DFT results

r²SCAN+U predicts that Rb₂TlPuCl₆ [P2₁/c, monoclinic] has a Pu local moment of 4.71 μB. r²SCAN+rVV10 predicts that CsNaMnS₃ [Cmcm, orthorhombic] has a Mn local moment of 2.89 μB. r²SCAN+rVV10 gives Ac₂Ni₂Se [R3̄m, rhombohedral] a Ni local moment of 0.25 μB. DFT (r2SCAN) gives Li4CrHf3S8 [R-3m] a Cr local moment of 3.36 μB and a Hf local moment of -0.03 μB.